r2SCAN run on zinc blende GaAs (#216), point defect Nᵢ, charge -1, atom: As with 1 N at 1.84 Å and 3 Ga at 2.37 to 2.69 Å, 1.8 Å from the defect finished: As Bader charge q (ground state) = 0.00 e, As Bader charge variation ΔQ with respect to the perfect lattice = 0.67 e